First-principles data

## RbSScSe (Pm, no. 6), superlattice, 1/1 stacking
HSE06 results
calculated band gap: 2.53 eV

## IrNiP2Ta2 (Pmn21, no. 31), superlattice, 2/2 stacking
LDA results
density of states within about 0.4 eV of the Fermi level: 0.543 states/eV per atom

## Ba2GaNbO6 (Fm-3m, no. 225)
r2SCAN+rVV10 results
remark: doubtful
hole mass (harmonic mean over directions): 1.343 m_e

## CaGeN (P4/nmm, no. 129)
vdW-DF3-opt1 results
volume: 15.6 Å³ per atom

## ordered Ta0.5Nb0.5S2 (P3m1, no. 156), superlattice, 2/2 stacking
HSE06+D3(BJ) results
volume: 17.7 Å³ per atom

## rock salt CNb
HSE06 results
formation energy: -0.70 eV per atom
expt.: formation enthalpy = -33.2 kcal/mol, or -0.72 eV/atom (298 K)

## HfPbSn (C2/m, no. 12), superlattice, 2/2 stacking
PET-MAD-S 1.6 (machine-learned potential) results
formation energy: -0.06 eV per atom

## PtSeS (P3m1)
rev-vdW-DF2 results
formation energy: -0.42 eV per atom

## SnAt2, sheet, two layers, parallel, At over Sn
LDA+SOC results
electron affinity: 4.23 eV

## GaIr4PbSn2 (P-6m2, no. 187), superlattice, 1/1 stacking
PET-OMat-S (machine-learned potential) results
shear modulus (Hill average): 48.49 GPa
Young's modulus (Hill average): 131.0 GPa
elastic constant C11: 174.6 GPa
elastic constant C12: 126.2 GPa
elastic constant C13: 114.5 GPa
elastic constant C33: 271.4 GPa

## Ag3Ca4Cu3Ga2 (R-3m, no. 166), superlattice, 2/2 stacking
PET-OMat-S (machine-learned potential) results
volume: 20.3 Å³ per atom

## BiHfSb (Pma2, no. 28), superlattice, 2/2 stacking
PET-MAD-S 1.6 (machine-learned potential) results
formation energy: -0.23 eV per atom

## AgIn2SnSr (I4mm, no. 107)
r2SCAN results
lattice constant a: 4.655 Å
lattice constant c: 12.48 Å
density: 6.677 g/cm³
mean distance to the nearest neighbour: 2.925 Å
mean distance from Ag to its 5 nearest neighbours: 2.800 Å

## ordered Zr0.5Ti0.5SiO4 (Pmma, no. 51), superlattice, 2/2 stacking
rigid-ion Morse (force field) results
volume: 10.6 Å³ per atom

## HfZrTiRuN4 (P2/m), 1 + 1 superlattice
r2SCAN results
mean distance from Ti to its 6 nearest neighbours: 2.199 Å
mean distance from Ru to its 6 nearest neighbours: 2.198 Å

## AlB2 (P6/mmm, no. 191)
PBEsol results
formation energy: -0.07 eV per atom
expt.: formation enthalpy = -67 kJ/mol (hexagonal)